Relaxed structures from a DFT study of these cases:
- Mo(CO)6 adsorbed on a full inhibitor layer of pyridine (bound by pyridine → C5H4N* + ½ H2; 4.5 per nm²) on bare TiN(100)
- the reaction Mo(CO)6 → Mo(CO)5* + CO* at a full inhibitor layer of pyridine (bound by pyridine → C5H4N* + ½ H2; 4.5 per nm²) on bare TiN(100)
- the reaction [C5H4N]* + Mo(CO)6 → [C5H4N]Mo(CO)5* + CO at a full inhibitor layer of pyridine (bound by pyridine → C5H4N* + ½ H2; 4.5 per nm²) on bare TiN(100)
- Mo(CO)6 adsorbed on a full inhibitor layer of pyridine (bound by pyridine → C5H4N* + ½ H2; 4.5 per nm²), less one molecule per cell, on bare TiN(100)
- the reaction Mo(CO)6 → Mo(CO)5* + CO* at a full inhibitor layer of pyridine (bound by pyridine → C5H4N* + ½ H2; 4.5 per nm²), less one molecule per cell, on bare TiN(100)
- the reaction [C5H4N]* + Mo(CO)6 → [C5H4N]Mo(CO)5* + CO at a full inhibitor layer of pyridine (bound by pyridine → C5H4N* + ½ H2; 4.5 per nm²), less one molecule per cell, on bare TiN(100)

They can include metastable forms and reference structures, such as a clean host or a free molecule. Learned potentials proposed many of the starting structures, and made any amorphous part.

A slab (C41H28MoN87O6Ti80), relaxed in r2SCAN+rVV10 with the first 80 atoms held:
243
Lattice="13.3585 0 0 0 13.3585 0 0 0 30" pbc="T T F"
N 0 0 6
N 6.679 0 6
Ti 4.676 0.668 6
Ti 11.355 0.668 6
N 2.672 1.336 6
N 9.351 1.336 6
Ti 0.668 2.004 6
Ti 7.347 2.004 6
N 5.343 2.672 6
N 12.023 2.672 6
Ti 3.34 3.34 6
Ti 10.019 3.34 6
N 1.336 4.008 6
N 8.015 4.008 6
Ti 6.011 4.676 6
Ti 12.691 4.676 6
N 4.008 5.343 6
N 10.687 5.343 6
Ti 2.004 6.011 6
Ti 8.683 6.011 6
N 0 6.679 6
N 6.679 6.679 6
Ti 4.676 7.347 6
Ti 11.355 7.347 6
N 2.672 8.015 6
N 9.351 8.015 6
Ti 0.668 8.683 6
Ti 7.347 8.683 6
N 5.343 9.351 6
N 12.023 9.351 6
Ti 3.34 10.019 6
Ti 10.019 10.019 6
N 1.336 10.687 6
N 8.015 10.687 6
Ti 6.011 11.355 6
Ti 12.691 11.355 6
N 4.008 12.023 6
N 10.687 12.023 6
Ti 2.004 12.691 6
Ti 8.683 12.691 6
Ti 0 0 8.112
Ti 6.679 0 8.112
N 4.676 0.668 8.112
N 11.355 0.668 8.112
Ti 2.672 1.336 8.112
Ti 9.351 1.336 8.112
N 0.668 2.004 8.112
N 7.347 2.004 8.112
Ti 5.343 2.672 8.112
Ti 12.023 2.672 8.112
N 3.34 3.34 8.112
N 10.019 3.34 8.112
Ti 1.336 4.008 8.112
Ti 8.015 4.008 8.112
N 6.011 4.676 8.112
N 12.691 4.676 8.112
Ti 4.008 5.343 8.112
Ti 10.687 5.343 8.112
N 2.004 6.011 8.112
N 8.683 6.011 8.112
Ti 0 6.679 8.112
Ti 6.679 6.679 8.112
N 4.676 7.347 8.112
N 11.355 7.347 8.112
Ti 2.672 8.015 8.112
Ti 9.351 8.015 8.112
N 0.668 8.683 8.112
N 7.347 8.683 8.112
Ti 5.343 9.351 8.112
Ti 12.023 9.351 8.112
N 3.34 10.019 8.112
N 10.019 10.019 8.112
Ti 1.336 10.687 8.112
Ti 8.015 10.687 8.112
N 6.011 11.355 8.112
N 12.691 11.355 8.112
Ti 4.008 12.023 8.112
Ti 10.687 12.023 8.112
N 2.004 12.691 8.112
N 8.683 12.691 8.112
Ti 4.681 0.657 10.238
Ti 11.37 0.673 10.228
Ti 7.329 2.002 10.227
Ti 10.025 3.35 10.234
N 8.022 4.012 10.242
Ti 6.03 4.669 10.228
Ti 12.717 4.672 10.229
N 10.687 5.348 10.249
Ti 1.98 6.01 10.237
Ti 8.657 6.036 10.224
N 6.671 6.676 10.246
N 13.354 6.677 10.241
Ti 4.674 7.338 10.239
Ti 11.355 7.346 10.234
N 2.677 8.007 10.248
Ti 0.682 8.647 10.207
Ti 7.354 8.679 10.243
N 12.017 9.354 10.239
Ti 3.345 10.012 10.231
Ti 9.987 10.043 10.222
N 1.334 10.689 10.234
Ti 6.026 11.375 10.248
Ti 12.667 11.376 10.215
N 4.009 12.017 10.249
N 10.681 12.034 10.244
Ti 2.007 12.727 10.231
Ti 8.68 12.673 10.241
N 6.684 0.001 10.257
N 13.356 0 10.253
N 2.674 1.332 10.26
N 9.351 1.336 10.252
Ti 0.658 1.992 10.256
N 5.337 2.669 10.25
N 12.027 2.679 10.251
Ti 3.328 3.304 10.256
N 1.339 3.995 10.261
N 4.001 5.329 10.258
N 9.354 8.026 10.251
N 5.345 9.352 10.258
N 8.004 10.684 10.26
N 4.688 0.66 12.237
Ti 9.358 1.347 12.239
Ti 3.999 5.333 12.246
Ti 10.692 5.358 12.236
Ti 12.021 9.352 12.215
Ti 1.342 10.682 12.206
N 11.341 0.708 12.293
N 0.685 1.96 12.318
N 7.392 2.039 12.264
Ti 8.03 4.025 12.349
N 5.984 4.647 12.292
N 12.678 4.718 12.28
N 2.016 5.976 12.312
N 8.721 6.042 12.268
N 7.308 8.648 12.292
N 0.65 8.722 12.252
Ti 5.328 9.339 12.251
N 10.047 10.045 12.288
N 12.706 11.317 12.267
N 1.961 12.66 12.292
Ti 6.692 0.013 12.439
Ti 5.346 2.666 12.365
Ti 12.014 2.685 12.422
N 3.338 3.329 12.445
N 10.024 3.354 12.413
Ti 1.328 3.985 12.385
Ti 0.007 6.696 12.411
Ti 6.667 6.662 12.419
N 4.669 7.332 12.417
N 11.354 7.358 12.411
Ti 2.664 8.007 12.362
Ti 9.358 8.038 12.366
N 3.329 10.014 12.403
Ti 7.991 10.678 12.437
N 6.009 11.347 12.429
Ti 4.004 12.004 12.357
Ti 10.674 12.021 12.413
N 8.683 12.701 12.417
Ti 13.33 13.34 12.381
Ti 2.684 1.305 12.452
N 5.778 2.073 14.415
N 0.599 3.704 14.447
N 7.819 4.744 14.411
N 1.941 7.779 14.438
N 9.082 8.745 14.446
N 3.669 12.603 14.411
C 3.135 0.503 14.49
C 6.482 0.896 14.466
C 12.731 3.091 14.469
C 7.103 5.917 14.457
C 0.696 7.203 14.453
C 8.263 9.848 14.472
C 11.41 12.331 14.453
N 12.642 12.927 14.453
H 4.414 10.914 15.329
H 8.932 3.301 15.376
H 4.976 3.713 15.368
H 0.89 0.288 15.516
C 5.541 2.797 15.511
C 8.371 4.221 15.51
H 2.154 4.599 15.456
H 10.199 7.343 15.464
H 3.487 8.695 15.452
C 3.987 11.899 15.503
C 1.199 4.098 15.574
C 9.54 8.2 15.576
C 2.492 8.27 15.555
C 13.289 13.158 15.6
C 7.018 0.529 15.706
C 12.145 2.861 15.719
C 6.89 6.491 15.712
H 12.41 6.666 15.719
C 0.025 7.144 15.679
C 7.768 10.248 15.719
H 9.875 11.51 15.695
C 10.85 11.979 15.683
C 2.99 1.045 15.773
H 11.19 2.346 15.764
H 6.318 7.412 15.777
H 7.041 11.052 15.758
H 7.641 13.003 15.765
H 2.597 2.05 15.874
O 3.972 5.572 16.571
C 6.003 2.425 16.76
C 0.643 3.894 16.826
C 8.228 4.8 16.761
C 0.575 7.681 16.836
C 1.84 8.257 16.777
C 9.178 8.664 16.831
C 3.809 12.39 16.782
C 12.777 12.801 16.837
C 3.314 0.324 16.914
C 6.779 1.278 16.853
C 12.771 3.253 16.898
C 7.45 5.946 16.862
C 8.225 9.672 16.901
C 11.527 12.199 16.878
H 5.786 3.042 17.623
H 8.694 4.345 17.625
H 2.311 8.696 17.649
H 4.075 11.787 17.641
H 1.162 4.239 17.713
C 4.036 5.556 17.711
H 9.59 8.201 17.718
H 13.353 13.002 17.731
H 7.197 0.973 17.808
H 7.309 6.431 17.823
H 0.029 7.654 17.772
H 11.085 11.901 17.823
H 3.183 0.766 17.897
H 12.305 3.061 17.859
H 7.856 10.016 17.862
O 5.375 8.512 19.445
C 4.929 7.469 19.591
O 2.907 2.632 19.833
C 3.344 3.688 19.821
C 6.018 4.773 19.802
Mo 4.131 5.585 19.764
O 7.061 4.312 19.888
C 2.236 6.366 19.877
O 1.182 6.791 20.001
C 4.206 5.673 21.815
O 4.242 5.724 22.955

A slab (C41H28MoN87O6Ti80), relaxed in r2SCAN+rVV10 with the first 80 atoms held:
243
Lattice="13.3585 0 0 0 13.3585 0 0 0 30" pbc="T T F"
N 0 0 6
N 6.679 0 6
Ti 4.676 0.668 6
Ti 11.355 0.668 6
N 2.672 1.336 6
N 9.351 1.336 6
Ti 0.668 2.004 6
Ti 7.347 2.004 6
N 5.343 2.672 6
N 12.023 2.672 6
Ti 3.34 3.34 6
Ti 10.019 3.34 6
N 1.336 4.008 6
N 8.015 4.008 6
Ti 6.011 4.676 6
Ti 12.691 4.676 6
N 4.008 5.343 6
N 10.687 5.343 6
Ti 2.004 6.011 6
Ti 8.683 6.011 6
N 0 6.679 6
N 6.679 6.679 6
Ti 4.676 7.347 6
Ti 11.355 7.347 6
N 2.672 8.015 6
N 9.351 8.015 6
Ti 0.668 8.683 6
Ti 7.347 8.683 6
N 5.343 9.351 6
N 12.023 9.351 6
Ti 3.34 10.019 6
Ti 10.019 10.019 6
N 1.336 10.687 6
N 8.015 10.687 6
Ti 6.011 11.355 6
Ti 12.691 11.355 6
N 4.008 12.023 6
N 10.687 12.023 6
Ti 2.004 12.691 6
Ti 8.683 12.691 6
Ti 0 0 8.112
Ti 6.679 0 8.112
N 4.676 0.668 8.112
N 11.355 0.668 8.112
Ti 2.672 1.336 8.112
Ti 9.351 1.336 8.112
N 0.668 2.004 8.112
N 7.347 2.004 8.112
Ti 5.343 2.672 8.112
Ti 12.023 2.672 8.112
N 3.34 3.34 8.112
N 10.019 3.34 8.112
Ti 1.336 4.008 8.112
Ti 8.015 4.008 8.112
N 6.011 4.676 8.112
N 12.691 4.676 8.112
Ti 4.008 5.343 8.112
Ti 10.687 5.343 8.112
N 2.004 6.011 8.112
N 8.683 6.011 8.112
Ti 0 6.679 8.112
Ti 6.679 6.679 8.112
N 4.676 7.347 8.112
N 11.355 7.347 8.112
Ti 2.672 8.015 8.112
Ti 9.351 8.015 8.112
N 0.668 8.683 8.112
N 7.347 8.683 8.112
Ti 5.343 9.351 8.112
Ti 12.023 9.351 8.112
N 3.34 10.019 8.112
N 10.019 10.019 8.112
Ti 1.336 10.687 8.112
Ti 8.015 10.687 8.112
N 6.011 11.355 8.112
N 12.691 11.355 8.112
Ti 4.008 12.023 8.112
Ti 10.687 12.023 8.112
N 2.004 12.691 8.112
N 8.683 12.691 8.112
Ti 4.68 0.656 10.236
Ti 11.371 0.674 10.227
Ti 7.33 2.002 10.229
N 5.338 2.667 10.247
N 12.029 2.68 10.249
Ti 10.025 3.35 10.234
N 8.023 4.012 10.243
Ti 6.031 4.667 10.223
Ti 12.717 4.672 10.229
N 10.689 5.35 10.249
Ti 1.977 6.01 10.23
Ti 8.658 6.035 10.222
N 6.672 6.675 10.242
N 13.355 6.681 10.242
Ti 4.677 7.339 10.234
Ti 11.359 7.351 10.238
N 2.676 8.007 10.247
N 9.356 8.026 10.247
Ti 0.681 8.661 10.221
Ti 7.359 8.679 10.237
N 12.017 9.356 10.25
Ti 3.328 10.017 10.24
Ti 9.99 10.044 10.226
N 1.332 10.688 10.226
Ti 6.028 11.373 10.247
Ti 12.681 11.367 10.232
N 4.009 12.016 10.248
N 10.683 12.034 10.242
Ti 2.003 12.713 10.243
Ti 8.676 12.675 10.241
N 6.683 0.001 10.259
N 2.673 1.328 10.26
N 9.35 1.338 10.251
Ti 0.662 1.991 10.256
Ti 3.329 3.303 10.252
N 1.34 3.994 10.257
N 4.002 5.329 10.252
N 5.343 9.353 10.257
N 8.006 10.685 10.262
N 13.357 13.356 10.257
N 4.685 0.661 12.232
Ti 9.357 1.355 12.239
Ti 4 5.329 12.235
Ti 10.694 5.359 12.236
Ti 5.33 9.339 12.247
Ti 12.012 9.361 12.247
N 11.348 0.722 12.275
N 0.686 1.963 12.318
N 7.391 2.038 12.272
Ti 8.035 4.03 12.349
N 5.982 4.642 12.278
N 12.684 4.723 12.275
N 2.018 5.969 12.292
N 8.718 6.042 12.276
N 7.306 8.647 12.28
N 0.652 8.709 12.26
N 10.042 10.044 12.293
Ti 1.345 10.673 12.258
N 12.682 11.33 12.29
N 1.967 12.665 12.291
Ti 6.693 0.018 12.445
Ti 5.347 2.67 12.361
Ti 12.02 2.695 12.419
N 3.339 3.328 12.442
N 10.027 3.358 12.417
Ti 1.338 3.982 12.379
Ti 0.006 6.705 12.418
Ti 6.659 6.659 12.409
N 4.67 7.328 12.413
N 11.356 7.355 12.414
Ti 2.674 7.995 12.357
Ti 9.358 8.028 12.357
N 3.346 10.006 12.391
Ti 8.003 10.674 12.445
N 6.014 11.345 12.427
Ti 4.012 12.004 12.353
Ti 10.667 12.036 12.398
N 8.68 12.704 12.417
Ti 13.33 13.332 12.38
Ti 2.682 1.296 12.459
N 5.746 2.085 14.418
N 0.635 3.703 14.45
N 7.77 4.735 14.418
N 2.023 7.657 14.427
N 9.038 8.658 14.422
N 3.718 12.595 14.399
C 11.251 12.601 14.427
C 3.124 0.47 14.495
C 6.418 0.89 14.478
C 12.731 3.16 14.461
C 6.996 5.87 14.45
C 0.749 7.144 14.461
C 8.263 9.791 14.472
O 1.308 10.659 14.473
N 12.575 13.01 14.484
O 11.876 9.664 15.223
H 4.546 10.931 15.294
H 8.868 3.304 15.417
H 4.926 3.72 15.372
H 10.006 7.116 15.391
H 3.692 8.341 15.43
C 5.464 2.787 15.519
C 8.251 4.19 15.539
H 2.236 4.497 15.482
C 9.363 7.982 15.527
C 4.07 11.891 15.481
H 9.42 12.5 15.51
H 0.816 0.229 15.633
C 1.244 4.064 15.583
C 2.681 7.96 15.553
C 1.434 10.687 15.604
C 10.472 12.752 15.566
C 13.126 13.319 15.647
C 6.845 0.468 15.741
H 11.091 2.623 15.729
C 12.092 3.042 15.698
C 6.604 6.343 15.705
C 0.144 7.01 15.715
C 7.687 10.106 15.708
C 2.924 0.966 15.789
H 12.493 6.612 15.767
H 5.964 7.218 15.758
H 6.994 10.939 15.767
H 7.391 12.895 15.824
H 2.478 1.947 15.908
C 11.842 10.141 16.264
C 12.404 0.046 16.848
C 5.847 2.375 16.783
C 0.652 3.924 16.828
C 7.954 4.692 16.796
C 2.112 7.826 16.809
C 8.886 8.328 16.779
C 3.847 12.342 16.768
C 11.016 13.217 16.781
C 3.264 0.235 16.92
C 6.569 1.195 16.892
C 12.719 3.416 16.882
C 7.076 5.764 16.878
C 0.804 7.356 16.887
C 7.973 9.371 16.853
H 10.374 0.201 17.585
H 5.597 2.977 17.647
H 9.173 7.751 17.649
H 4.122 11.731 17.618
H 12.885 0.488 17.711
H 1.183 4.237 17.718
H 8.367 4.22 17.679
H 2.671 8.107 17.692
H 12.21 3.312 17.836
H 6.786 6.162 17.845
H 0.315 7.252 17.849
H 7.502 9.62 17.796
H 3.086 0.64 17.912
H 6.899 0.837 17.862
Mo 11.88 11.076 18.116
C 0.551 10.93 18.357
C 9.881 11.254 18.463
O 1.629 10.814 18.728
O 8.82 11.452 18.855
C 11.79 9.352 19.022
O 11.722 8.322 19.54
C 12.018 12.083 19.869
O 12.116 12.633 20.87

A slab (C41H28MoN87O6Ti80), relaxed in r2SCAN+rVV10 with the first 80 atoms held:
243
Lattice="13.3585 0 0 0 13.3585 0 0 0 30" pbc="T T F"
N 0 0 6
N 6.679 0 6
Ti 4.676 0.668 6
Ti 11.355 0.668 6
N 2.672 1.336 6
N 9.351 1.336 6
Ti 0.668 2.004 6
Ti 7.347 2.004 6
N 5.343 2.672 6
N 12.023 2.672 6
Ti 3.34 3.34 6
Ti 10.019 3.34 6
N 1.336 4.008 6
N 8.015 4.008 6
Ti 6.011 4.676 6
Ti 12.691 4.676 6
N 4.008 5.343 6
N 10.687 5.343 6
Ti 2.004 6.011 6
Ti 8.683 6.011 6
N 0 6.679 6
N 6.679 6.679 6
Ti 4.676 7.347 6
Ti 11.355 7.347 6
N 2.672 8.015 6
N 9.351 8.015 6
Ti 0.668 8.683 6
Ti 7.347 8.683 6
N 5.343 9.351 6
N 12.023 9.351 6
Ti 3.34 10.019 6
Ti 10.019 10.019 6
N 1.336 10.687 6
N 8.015 10.687 6
Ti 6.011 11.355 6
Ti 12.691 11.355 6
N 4.008 12.023 6
N 10.687 12.023 6
Ti 2.004 12.691 6
Ti 8.683 12.691 6
Ti 0 0 8.112
Ti 6.679 0 8.112
N 4.676 0.668 8.112
N 11.355 0.668 8.112
Ti 2.672 1.336 8.112
Ti 9.351 1.336 8.112
N 0.668 2.004 8.112
N 7.347 2.004 8.112
Ti 5.343 2.672 8.112
Ti 12.023 2.672 8.112
N 3.34 3.34 8.112
N 10.019 3.34 8.112
Ti 1.336 4.008 8.112
Ti 8.015 4.008 8.112
N 6.011 4.676 8.112
N 12.691 4.676 8.112
Ti 4.008 5.343 8.112
Ti 10.687 5.343 8.112
N 2.004 6.011 8.112
N 8.683 6.011 8.112
Ti 0 6.679 8.112
Ti 6.679 6.679 8.112
N 4.676 7.347 8.112
N 11.355 7.347 8.112
Ti 2.672 8.015 8.112
Ti 9.351 8.015 8.112
N 0.668 8.683 8.112
N 7.347 8.683 8.112
Ti 5.343 9.351 8.112
Ti 12.023 9.351 8.112
N 3.34 10.019 8.112
N 10.019 10.019 8.112
Ti 1.336 10.687 8.112
Ti 8.015 10.687 8.112
N 6.011 11.355 8.112
N 12.691 11.355 8.112
Ti 4.008 12.023 8.112
Ti 10.687 12.023 8.112
N 2.004 12.691 8.112
N 8.683 12.691 8.112
Ti 4.681 0.657 10.237
Ti 11.375 0.672 10.23
Ti 7.33 2.004 10.228
N 5.337 2.667 10.25
Ti 10.024 3.344 10.229
N 8.024 4.013 10.243
Ti 6.03 4.667 10.224
Ti 12.714 4.674 10.232
Ti 1.979 6.011 10.23
Ti 8.66 6.036 10.224
N 6.673 6.675 10.242
N 13.354 6.681 10.25
Ti 4.68 7.337 10.231
N 2.673 8.008 10.243
Ti 0.659 8.659 10.23
Ti 7.357 8.683 10.236
N 12.017 9.356 10.207
Ti 3.338 10.011 10.229
N 1.332 10.688 10.249
Ti 12.661 11.348 10.244
Ti 6.022 11.377 10.24
N 4.005 12.017 10.247
Ti 2 12.723 10.233
Ti 8.681 12.67 10.24
N 6.686 0.002 10.255
N 2.672 1.329 10.258
N 9.352 1.334 10.253
Ti 0.659 1.998 10.252
N 12.027 2.68 10.25
Ti 3.328 3.302 10.253
N 1.339 3.997 10.258
N 4.001 5.328 10.251
N 10.689 5.355 10.252
Ti 11.365 7.377 10.263
N 9.355 8.027 10.26
N 5.344 9.353 10.253
Ti 10.013 10.033 10.252
N 8.009 10.685 10.254
N 10.683 12.031 10.25
N 13.355 13.355 10.255
N 4.69 0.661 12.235
Ti 9.357 1.347 12.24
Ti 3.998 5.33 12.235
Ti 10.695 5.366 12.236
Ti 5.333 9.34 12.242
Ti 1.347 10.684 12.241
N 11.343 0.711 12.296
N 0.684 1.964 12.316
N 7.392 2.041 12.262
Ti 8.036 4.028 12.349
N 5.982 4.642 12.281
N 12.684 4.722 12.28
N 2.02 5.968 12.289
N 8.714 6.043 12.276
N 7.301 8.648 12.274
N 0.679 8.708 12.264
Ti 12.02 9.35 12.312
N 10.012 10.047 12.298
N 12.71 11.352 12.284
N 1.964 12.66 12.286
Ti 6.69 0.018 12.434
Ti 2.677 1.297 12.444
Ti 5.343 2.667 12.366
Ti 12.014 2.697 12.419
N 3.338 3.326 12.444
N 10.024 3.356 12.415
Ti 1.337 3.979 12.383
Ti 0.021 6.696 12.436
Ti 6.654 6.655 12.411
N 4.671 7.329 12.405
N 11.348 7.328 12.403
Ti 2.67 8.008 12.355
Ti 9.334 8.036 12.385
N 3.335 10.011 12.399
Ti 8 10.686 12.433
N 6.006 11.35 12.414
Ti 4.005 11.997 12.352
Ti 10.682 12.028 12.425
N 8.68 12.703 12.416
Ti 13.325 13.341 12.387
N 5.779 2.077 14.426
N 7.791 4.752 14.417
N 2.065 7.653 14.417
C 11.919 9.355 14.431
N 3.685 12.591 14.392
C 3.125 0.48 14.463
C 6.5 0.909 14.458
C 12.719 3.146 14.462
N 0.625 3.686 14.456
C 7.004 5.879 14.452
C 0.805 7.114 14.48
N 8.931 8.694 14.463
C 8.191 9.853 14.461
C 11.354 12.424 14.474
N 12.598 13.033 14.504
O 1.251 10.617 15.328
H 4.514 10.944 15.316
H 8.949 3.366 15.407
H 4.966 3.694 15.417
H 3.768 8.33 15.364
C 5.549 2.784 15.536
C 8.318 4.241 15.532
H 2.232 4.452 15.5
H 9.807 7.157 15.527
C 2.773 7.92 15.521
C 4.095 11.933 15.482
H 0.723 0.578 15.603
C 1.239 4.017 15.595
C 9.217 8.067 15.607
O 11.787 9.312 15.56
C 13.116 0.089 15.653
C 7.076 0.548 15.681
C 3.039 1.058 15.731
H 11.088 2.573 15.728
C 12.086 3 15.7
C 6.638 6.366 15.708
C 7.654 10.281 15.679
H 7.003 11.148 15.685
H 9.723 11.734 15.67
C 10.683 12.235 15.684
H 7.716 13.034 15.719
H 2.633 2.058 15.825
H 12.62 6.502 15.841
C 0.263 6.913 15.754
H 5.988 7.234 15.765
C 0.919 10.815 16.408
C 4.016 12.479 16.748
C 6.845 1.28 16.84
C 6.037 2.406 16.774
C 0.654 3.847 16.84
C 8.051 4.763 16.788
C 2.272 7.711 16.793
C 8.788 8.525 16.841
C 3.496 0.405 16.864
C 12.72 3.344 16.889
C 7.152 5.816 16.878
C 0.976 7.218 16.907
C 7.96 9.636 16.874
C 11.207 12.685 16.894
C 12.462 13.307 16.886
H 5.817 3.006 17.647
H 4.371 11.925 17.608
H 12.839 0.494 17.743
H 1.192 4.135 17.734
H 8.501 4.317 17.666
H 2.869 7.948 17.664
H 9.07 7.994 17.739
H 3.46 0.895 17.828
H 7.285 0.973 17.783
H 12.216 3.218 17.842
H 6.88 6.225 17.845
H 7.56 9.998 17.817
H 10.628 12.616 17.809
H 0.536 7.062 17.886
C 12.129 9.741 18.216
Mo 0.121 11.265 18.267
O 11.484 8.815 18.421
C 1.591 12.479 18.983
C 1.152 9.935 19.23
O 2.385 12.999 19.631
O 1.771 9.144 19.803
C 12.472 11.829 19.933
O 11.882 12.144 20.865

A slab (C35H28N87Ti80), relaxed in r2SCAN+rVV10 with the first 80 atoms held:
230
Lattice="13.3585 0 0 0 13.3585 0 0 0 25" pbc="T T F"
N 0 0 6
N 6.679 0 6
Ti 4.676 0.668 6
Ti 11.355 0.668 6
N 2.672 1.336 6
N 9.351 1.336 6
Ti 0.668 2.004 6
Ti 7.347 2.004 6
N 5.343 2.672 6
N 12.023 2.672 6
Ti 3.34 3.34 6
Ti 10.019 3.34 6
N 1.336 4.008 6
N 8.015 4.008 6
Ti 6.011 4.676 6
Ti 12.691 4.676 6
N 4.008 5.343 6
N 10.687 5.343 6
Ti 2.004 6.011 6
Ti 8.683 6.011 6
N 0 6.679 6
N 6.679 6.679 6
Ti 4.676 7.347 6
Ti 11.355 7.347 6
N 2.672 8.015 6
N 9.351 8.015 6
Ti 0.668 8.683 6
Ti 7.347 8.683 6
N 5.343 9.351 6
N 12.023 9.351 6
Ti 3.34 10.019 6
Ti 10.019 10.019 6
N 1.336 10.687 6
N 8.015 10.687 6
Ti 6.011 11.355 6
Ti 12.691 11.355 6
N 4.008 12.023 6
N 10.687 12.023 6
Ti 2.004 12.691 6
Ti 8.683 12.691 6
Ti 0 0 8.112
Ti 6.679 0 8.112
N 4.676 0.668 8.112
N 11.355 0.668 8.112
Ti 2.672 1.336 8.112
Ti 9.351 1.336 8.112
N 0.668 2.004 8.112
N 7.347 2.004 8.112
Ti 5.343 2.672 8.112
Ti 12.023 2.672 8.112
N 3.34 3.34 8.112
N 10.019 3.34 8.112
Ti 1.336 4.008 8.112
Ti 8.015 4.008 8.112
N 6.011 4.676 8.112
N 12.691 4.676 8.112
Ti 4.008 5.343 8.112
Ti 10.687 5.343 8.112
N 2.004 6.011 8.112
N 8.683 6.011 8.112
Ti 0 6.679 8.112
Ti 6.679 6.679 8.112
N 4.676 7.347 8.112
N 11.355 7.347 8.112
Ti 2.672 8.015 8.112
Ti 9.351 8.015 8.112
N 0.668 8.683 8.112
N 7.347 8.683 8.112
Ti 5.343 9.351 8.112
Ti 12.023 9.351 8.112
N 3.34 10.019 8.112
N 10.019 10.019 8.112
Ti 1.336 10.687 8.112
Ti 8.015 10.687 8.112
N 6.011 11.355 8.112
N 12.691 11.355 8.112
Ti 4.008 12.023 8.112
Ti 10.687 12.023 8.112
N 2.004 12.691 8.112
N 8.683 12.691 8.112
Ti 4.681 0.657 10.238
Ti 11.369 0.674 10.229
Ti 7.33 2.002 10.229
Ti 10.025 3.35 10.235
N 8.023 4.012 10.243
Ti 6.03 4.668 10.227
Ti 12.718 4.672 10.229
N 10.688 5.348 10.248
Ti 1.979 6.01 10.236
Ti 8.658 6.035 10.224
N 6.671 6.676 10.245
N 13.354 6.677 10.241
Ti 4.673 7.339 10.238
Ti 11.355 7.346 10.234
N 2.677 8.007 10.247
N 9.354 8.026 10.25
Ti 0.681 8.647 10.207
Ti 7.354 8.678 10.242
N 12.016 9.354 10.24
Ti 3.345 10.013 10.23
Ti 9.986 10.044 10.223
N 1.334 10.689 10.233
Ti 6.027 11.375 10.249
Ti 12.667 11.375 10.215
N 4.009 12.017 10.249
N 10.681 12.034 10.244
Ti 2.007 12.726 10.23
Ti 8.68 12.673 10.242
N 6.685 0.001 10.257
N 13.355 0 10.253
N 2.674 1.332 10.259
N 9.351 1.337 10.253
Ti 0.658 1.992 10.256
N 5.337 2.668 10.251
N 12.027 2.679 10.252
Ti 3.328 3.303 10.256
N 1.34 3.995 10.26
N 4.002 5.329 10.256
N 5.345 9.352 10.257
N 8.005 10.685 10.26
N 4.688 0.66 12.238
Ti 9.359 1.348 12.24
Ti 3.999 5.332 12.241
Ti 10.693 5.359 12.236
Ti 5.329 9.339 12.25
Ti 12.019 9.353 12.216
Ti 1.342 10.682 12.205
N 11.342 0.708 12.295
N 0.687 1.961 12.318
N 7.391 2.04 12.267
Ti 8.033 4.029 12.349
N 5.984 4.647 12.29
N 12.679 4.718 12.283
N 2.016 5.975 12.306
N 8.72 6.042 12.27
N 7.308 8.648 12.29
N 0.651 8.721 12.256
N 10.046 10.044 12.29
N 12.706 11.316 12.268
N 1.961 12.66 12.29
Ti 6.691 0.016 12.438
Ti 5.346 2.669 12.366
Ti 12.018 2.688 12.425
N 3.339 3.329 12.445
N 10.025 3.355 12.416
Ti 1.331 3.986 12.383
Ti 0.005 6.698 12.411
Ti 6.663 6.661 12.414
N 4.668 7.332 12.416
N 11.354 7.358 12.412
Ti 2.664 8.007 12.359
Ti 9.356 8.036 12.362
N 3.329 10.014 12.403
Ti 7.992 10.676 12.439
N 6.009 11.346 12.428
Ti 4.004 12.002 12.355
Ti 10.673 12.021 12.412
N 8.683 12.702 12.418
Ti 13.329 13.34 12.381
Ti 2.686 1.302 12.45
N 5.771 2.077 14.425
N 7.81 4.753 14.417
N 1.964 7.736 14.435
N 9.072 8.726 14.441
N 3.663 12.592 14.409
C 3.136 0.496 14.488
C 6.472 0.897 14.464
C 12.749 3.091 14.47
N 0.62 3.705 14.457
C 7.066 5.909 14.458
C 0.71 7.177 14.456
C 8.262 9.835 14.474
C 11.41 12.323 14.454
N 12.641 12.921 14.456
H 4.379 10.891 15.326
H 8.939 3.332 15.396
H 4.979 3.712 15.404
H 10.163 7.293 15.444
H 3.57 8.541 15.449
H 0.89 0.277 15.519
C 5.54 2.789 15.531
C 8.347 4.234 15.525
H 2.181 4.576 15.488
C 3.965 11.881 15.5
C 1.223 4.071 15.592
C 2.572 8.125 15.562
C 9.512 8.155 15.565
C 13.288 13.148 15.602
C 7.009 0.514 15.698
C 12.166 2.837 15.716
C 6.786 6.45 15.715
H 12.454 6.6 15.744
C 0.08 7.055 15.7
C 7.764 10.223 15.725
H 9.875 11.498 15.694
C 10.85 11.969 15.684
H 7.63 12.985 15.744
C 2.991 1.035 15.771
H 11.21 2.323 15.752
H 6.184 7.351 15.776
H 7.045 11.034 15.771
H 2.607 2.043 15.873
C 6.001 2.4 16.776
C 0.672 3.836 16.84
C 8.149 4.79 16.778
C 1.973 8.022 16.806
C 9.144 8.603 16.824
C 3.784 12.371 16.78
C 12.777 12.788 16.838
C 3.304 0.31 16.912
C 6.774 1.249 16.854
C 12.797 3.198 16.901
C 7.322 5.901 16.876
C 0.693 7.482 16.871
C 8.207 9.625 16.9
C 11.527 12.187 16.878
H 5.786 3.008 17.645
H 8.605 4.335 17.649
H 4.036 11.761 17.639
H 1.199 4.154 17.732
H 9.542 8.119 17.707
H 2.495 8.363 17.691
H 13.354 12.984 17.733
H 7.191 0.929 17.804
H 7.118 6.351 17.842
H 0.185 7.388 17.825
H 11.085 11.886 17.824
H 3.176 0.752 17.896
H 12.335 2.983 17.859
H 7.839 9.963 17.864
